## Ga3Al3P5As (P2), neutral As-on-P antisite (site 3 of 3), 24-atom cell
HISS results
calculated widest gap near the Fermi level: 2.353 eV
calculated gap between filled and empty levels: 2.353 eV

## ferroferric oxide (I4$_1$/amd), As$_{\mathrm{O}}$, 1 in 16
hybrid DFT (HSE06) results
remark: doubtful: it includes the strain energy of another functional's geometry
substitution energy: 5.33 eV